Computed values

SnGe2O6 [P-31m] by rigid-ion Morse (force field) (remark: without LO-TO splitting) => maximum zone-center phonon frequency (no LO-TO splitting) 884 cm-1
Sn5SSeTe3 [Cm], on the lattice of Ge5SSeTe3 by PET-MAD-S 1.6 (machine-learned potential) (remark: without LO-TO splitting) => maximum zone-center phonon frequency (no LO-TO splitting) 215 cm-1
ordered ZnSe0.5Te0.5 [P3m1], 2 GPa by hybrid DFT (HSE06) (remark: without LO-TO splitting) => maximum zone-center phonon frequency (no LO-TO splitting) 241 cm-1
ScO2 (scandium dioxide) [C2/m], uniaxially strained by +3% along [100], zero transverse strain by DFT-PBEsol (remark: without LO-TO splitting) => maximum zone-center phonon frequency (no LO-TO splitting) 913 cm-1
Ti2MoPd [Fm-3m] by DFT (r2SCAN) (remark: without LO-TO splitting) => maximum zone-center phonon frequency (no LO-TO splitting) 262 cm-1
SrRhSn [P4/nmm] by hybrid DFT (HSE06) (remark: without LO-TO splitting) => maximum zone-center phonon frequency (no LO-TO splitting) 195 cm-1
SrRuIrS6 [P312] by SevenNet-l3i5 (machine-learned potential) (remark: without LO-TO splitting) => maximum zone-center phonon frequency (no LO-TO splitting) 359 cm-1
ordered Ge0.6Si0.4 [R-3m], ε_biax = +3% in the (0001) plane by GFN1-xTB (tight binding) (remark: without LO-TO splitting) => maximum zone-center phonon frequency (no LO-TO splitting) 367 cm-1
Ag3PS4 (silver orthothiophosphate) [Pmn21], under biaxial strain of +1.5% in the (001) plane, other dimensions fixed by hybrid DFT (HSE06) (remark: without LO-TO splitting) => maximum zone-center phonon frequency (no LO-TO splitting) 539 cm-1
BaNb2O6 (barium metaniobate) [C2/m] by DFT-PBEsol (remark: without LO-TO splitting) => maximum zone-center phonon frequency (no LO-TO splitting) 835 cm-1
AgScSiSe4 [I-4] by DFT-PBEsol (remark: without LO-TO splitting) => maximum zone-center phonon frequency (no LO-TO splitting) 412 cm-1
VCrPt4 [Pmmm], -1.5% uniaxial strain along [010] by DFT-PBEsol (remark: without LO-TO splitting) => maximum zone-center phonon frequency (no LO-TO splitting) 257 cm-1
In6As5N [P31m], ε_biax = +1% in the (10-10) plane by DFT (r2SCAN) (remark: without LO-TO splitting) => maximum zone-center phonon frequency (no LO-TO splitting) 472 cm-1
Ti2PtS4Se2 [P3m1], constrained to the Hf2PtS4Se2 lattice by r2SCAN+D3(BJ) (remark: without LO-TO splitting) => maximum zone-center phonon frequency (no LO-TO splitting) 330 cm-1
YPdMgGe2 [I-4m2] by MACE-MPA-0 (machine-learned potential) (remark: without LO-TO splitting) => maximum zone-center phonon frequency (no LO-TO splitting) 289 cm-1
Hf5TiS6 [P-62m], ε_biax = +2% in the (0001) plane by PET-OMAD-S (machine-learned potential) (remark: without LO-TO splitting) => maximum zone-center phonon frequency (no LO-TO splitting) 359 cm-1